Simulation summary

Formula	Case	Method	Effective CN of F	Average length of bonds to F [Å]
polar orthorhombic (Pca21) ZrO2 with Al on 3.12% of the cation sites and F on 1.56% of the anion sites	unstressed, disorder represented by a single Zr31AlO63F quasirandom cell	r2SCAN+rVV10	1.6	2.052
gadolinium- and fluorine-doped tetragonal ZrO2 (space group P42/nmc) with Gd on 6.25% of the cation sites and F on 3.12% of the anion sites	unstressed, disorder represented by a single Zr30Gd2O62F2 quasirandom cell	r2SCAN+rVV10	2.8	2.230
cation-anion co-doped ZrO2 (Y on 3.12% of metal sites, F on 1.56% of anion sites) in the antipolar orthorhombic Pbca phase	unstressed, disorder represented by a single Zr31YO63F quasirandom cell	r2SCAN+rVV10	3.0	2.226
polar orthorhombic (Pca21) HfO2 with Y on 12.5% of the cation sites and F on 6.25% of the anion sites	stress-free, one quasi-random Hf28Y4O60F4 cell	r2SCAN+rVV10	2.9	2.221
polar orthorhombic (Pca21) ZrO2 with La on 3.12% of the cation sites and F on 1.56% of the anion sites	unstressed, disorder represented by a single Zr31LaO63F quasirandom cell	r2SCAN+rVV10	2.9	2.202
scandium- and fluorine-doped tetragonal ZrO2 (space group P42/nmc) with Sc on 6.25% of the cation sites and F on 3.12% of the anion sites	unstressed, disorder represented by a single Zr30Sc2O62F2 quasirandom cell	r2SCAN+rVV10	2.7	2.210
polar orthorhombic (Pca21) ZrO2 with Al on 6.25% of the cation sites and F on 3.12% of the anion sites	unstressed, disorder represented by a single Zr30Al2O62F2 quasirandom cell	r2SCAN+rVV10	2.1	2.106